DFT results

## cubic molybdenum (space group Im-3m, #229), free-standing [100] NW (diameter 1.95 nm), 60 atoms in one repeat length
DFT-r2SCAN results
average bond length change upon relaxation from the ideal cut: -1.0 %
greatest width of the nanowire between atomic centres: 18.7 angstrom

## Co (space group Fm-3m), free-standing 0.99 nm diameter [110] nanowire, 18 atoms per repeat
DFT-PBEsol results
average bond length change upon relaxation from the ideal cut: -1.4 %
greatest width of the nanowire between atomic centres: 9.2 angstrom

## cubic osmium monosilicide (space group Pm-3m, #221), free-standing [111] NW (diameter 0.94 nm), 28 atoms per unit cell, composition Os14Si14
DFT-r2SCAN results
average bond length change upon relaxation from the ideal cut: -1.5 %
greatest width of the nanowire between atomic centres: 8.5 angstrom

## orthorhombic palladium monosilicide (space group Pnma, #62), free-standing [001] NW (diameter 0.61 nm), 12 atoms per unit cell, composition Pd6Si6
DFT-r2SCAN results
average bond length change upon relaxation from the ideal cut: -3.5 %
greatest width of the nanowire between atomic centres: 5.2 angstrom